Computed values

- Ca2La3Sb3O14 [R-3m]: r2SCAN field gradient Vzz (La) -17.0 ×10²¹ V/m², field gradient's asymmetry (La) 0.74, quadrupole coupling size (La) 84.7 MHz, highest NQR line (La) 17.1 MHz, field gradient Vzz (Sb) -14.9 ×10²¹ V/m², field gradient's asymmetry (Sb) 0.08
- monoclinic CuAuSe2S2 [P2_1/m, no. 11]: r2SCAN electron effective mass 0.68 electron masses
- orthorhombic V9Cu intermetallic [Cmmm, no. 65]: r2SCAN absorption of a small sphere in water (400 to 700 nm) 12 μm²/μm³, absorption of a small sphere in water (700 to 1350 nm) 5.1 μm²/μm³
- Ca3Cu4Zn2 [C2/m]: r2SCAN field gradient Vzz (Zn) 2.46 ×10²¹ V/m², field gradient's asymmetry (Zn) 0.44, quadrupole coupling size (Zn) 7.25 MHz, highest NQR line (Zn) 2.10 MHz
- KTl2Ni2F7 [I4/mmm]: r2SCAN+U nearest neighbours (Ni–F) 1.98 Å, nearest neighbours (K–F) 2.83 Å, nearest neighbours (Tl–F) 2.85 Å
- triclinic C18H16CdN14O2 [P-1, no. 2]: r2SCAN+rVV10 distance to the next valence band 0.10 eV
- tetragonal Ca5RhPd4 intermetallic [P4/mmm, no. 123]: r2SCAN absorption of a small sphere in water (400 to 700 nm) 38 μm²/μm³, absorption of a small sphere in water (700 to 1350 nm) 4.4 μm²/μm³
- hexagonal W2MoSe2S4 [P-6m2, no. 187]: r2SCAN+rVV10 shifted to the HSE06 gap calculated onset above band gap 0.61 eV, onset of direct absorption at 10 per μm 2.21 eV, direct absorption at 589 nm 2.2 per μm, efficiency of an ideal solar cell 0.5 μm thick by direct absorption 14.8 %
- rhombohedral La3SeS3 [R-3, no. 148]: r2SCAN+rVV10 field gradient Vzz (S) -1.55 ×10²¹ V/m², field gradient's asymmetry (S) 0.91, quadrupole coupling size (S) 2.59 MHz, highest NQR line (S) 1.47 MHz
- rhombohedral HfHTeCl [R3m, no. 160]: r2SCAN+rVV10 electron mass (in the ab plane) 0.86 m_e, electron mass (along c) 0.58 m_e
- monoclinic ZrRhSi (zirconium rhodium silicide) [P2_1/m, no. 11]: r2SCAN plasma frequency 2.74 eV, rms Fermi velocity 2.82 ×10⁵ m/s, resistivity times mean free path 20.3 ×10⁻¹⁶ Ω m², lowest plasma frequency 1.54 eV, highest plasma frequency 4.07 eV, resistivity times mean free path along best axis 10.1 ×10⁻¹⁶ Ω m²
- monoclinic Ba2ZnIn2 intermetallic [C2/m, no. 12]: r2SCAN absorption of a small sphere in water (400 to 700 nm) 18 μm²/μm³, absorption of a small sphere in water (700 to 1350 nm) 7.2 μm²/μm³
- hexagonal Sc8IrGa3 intermetallic [P6_3mc, no. 186]: r2SCAN absorption of a small sphere in water (400 to 700 nm) 16 μm²/μm³, absorption of a small sphere in water (700 to 1350 nm) 4.3 μm²/μm³
- LaPtGa4 [Cmcm]: r2SCAN mean Bader charge (La) 1.44 e, mean Bader charge (Pt) -1.50 e, mean Bader charge (Ga) 0.02 e
- Li2MoCl6 [R-3]: r2SCAN+U+rVV10 electron effective mass 2.20 electron masses
- rhombohedral Mg2Ni3Sb (magnesium nickel antimonide) [R-3m, no. 166]: r2SCAN states at Fermi level with spin-orbit coupling 0.54 per eV per atom
- CsY5Te8 [C2/m]: r2SCAN+rVV10 field gradient Vzz (Cs) 5.85 ×10²¹ V/m², field gradient's asymmetry (Cs) 0.64, quadrupole coupling size (Cs) 0.485 MHz, highest NQR line (Cs) 0.099 MHz
- tetragonal FePt4ZnGa2 intermetallic [P4/mmm, no. 123]: r2SCAN sizes of spin moments (with spin-orbit coupling, Fe) 3.28 μB
- monoclinic RbAlThS4 (rubidium aluminum thorium sulfide) [P2_1/m, no. 11]: HSE06 calculated band gap 3.11 eV
- rhombohedral La12ScCo7 intermetallic [R-3, no. 148]: r2SCAN volume 28.0 Å³ per atom
- hexagonal Zr6RhGa2 intermetallic [P-62m, no. 189]: r2SCAN field gradient Vzz (Rh) 18.3 ×10²¹ V/m², field gradient's asymmetry (Rh) 0.00, field gradient Vzz (Ga) 9.91 ×10²¹ V/m², field gradient's asymmetry (Ga) 0.00, quadrupole coupling size (Ga) 41.0 MHz, highest NQR line (Ga) 20.5 MHz
- orthorhombic Sr3Au2In3 intermetallic [Cmcm, no. 63]: r2SCAN volume 28.8 Å³ per atom
- cubic Gd4RhIn intermetallic [F-43m, no. 216]: r2SCAN volume 27.2 Å³ per atom
- tetragonal ZrAu8 intermetallic [I4/mmm, no. 139]: r2SCAN mean Bader basin volume (Zr) 12.5 Å³, mean Bader basin volume (Au) 18.7 Å³